DFT results

## Ni3Sn4/GaSb(110) metal-semiconductor junction
r2SCAN with HSE06 band edges results
remark: this method failed its lab check
ΦBn: 0.37 eV
ΦBp: 0.17 eV

## ScNi2/AlN(10-10) metal-semiconductor junction
r2SCAN with HSE06 band edges results
remark: this method failed its lab check
ΦBn: 2.49 eV
ΦBp: 3.12 eV

## monoclinic MgWO4(010) grown on SnSe(010) (Cmcm)
r2SCAN+rVV10 results
ideal work of separation: 0.34 J/m²
smallest cross-interface atomic separation: 2.91 Å
potential step due to the interface dipole: -0.05 eV

## P63/mmc Ti2AlN(0001) on I-42d ZnSnSb2(110)
r2SCAN+rVV10 results
smallest cross-interface atomic separation: 2.64 Å
potential step due to the interface dipole: 0.44 eV

## largely disordered Ni3Hf gate on a-HfO2
r2SCAN with HSE06 band edges results
remark: a learned potential made the glass; doubtful
ΦBp: 4.11 eV

## cubic ScPd3(111) grown on cubic VRh3(111)
r2SCAN+rVV10 results
ideal work of separation: 4.57 J/m²
smallest cross-interface atomic separation: 2.72 Å
work function of ScPd3 minus that of VRh3: -0.51 eV

## rhombohedral GaGeTe(0001) grown on rhombohedral LaSb5O12(10-11)
r2SCAN+rVV10 results
ideal work of separation: 0.22 J/m²
smallest cross-interface atomic separation: 3.05 Å
potential step due to the interface dipole: -0.85 eV

## crystalline TiYC2 on amorphous ZrO2 with 4.5 O/nm² between them
r2SCAN meta-GGA results
remark: a learned potential made the glass
Φm of the separated electrode: 4.229 eV

## ZnS0.5625Se0.1875Te0.25/ZnS0.1875Se0.75Te0.0625 on ZnSe(001)
HSE06 with spin–orbit coupling results
electron barrier from ZnS0.5625Se0.1875Te0.25 into ZnS0.1875Se0.75Te0.0625: -0.105 eV
hole barrier from ZnS0.5625Se0.1875Te0.25 into ZnS0.1875Se0.75Te0.0625: 0.169 eV
calculated band gap Eg of ZnS0.5625Se0.1875Te0.25: 2.203 eV
calculated band gap Eg of ZnS0.1875Se0.75Te0.0625: 2.267 eV

## Pnma Sb2Se3(101) on Fm-3m CeO2(110)
r2SCAN+rVV10 with HSE06 band edges results
hole barrier from Sb2Se3 into CeO2: 0.58 eV
electron barrier from CeO2 into Sb2Se3: -1.56 eV

## monoclinic TaAs2(100) grown on orthorhombic LaLuO3(111)
r2SCAN+rVV10 results
smallest cross-interface atomic separation: 1.92 Å
potential step due to the interface dipole: 2.89 eV

## La2Sn5/AlSb(001) metal-semiconductor junction
r2SCAN meta-GGA results
interfacial energy γ: -0.04 J/m²

## hexagonal Pt2B(0001) grown on tetragonal Nb5Ge3(110)
r2SCAN+rVV10 results
ideal work of separation: 4.41 J/m²
smallest cross-interface atomic separation: 2.57 Å
work function of Pt2B minus that of Nb5Ge3: 1.52 eV

## TiSi/Si(111) metal-semiconductor junction, with Mg segregation
r2SCAN with HSE06 band edges results
remark: this method failed its lab check
ΦBn: 0.49 eV
ΦBp: 0.63 eV

## I41/amd YSi2(001) on Fd-3m C(100)
r2SCAN+rVV10 results
smallest cross-interface atomic separation: 1.90 Å

## ZnSe/MgS, (001) orientation, at the in-plane lattice constant of GaAs
HSE06 with spin–orbit coupling results
electron barrier from ZnSe into MgS: 0.582 eV
hole barrier from ZnSe into MgS: 1.634 eV
calculated band gap Eg of ZnSe: 2.318 eV
calculated band gap Eg of MgS: 4.534 eV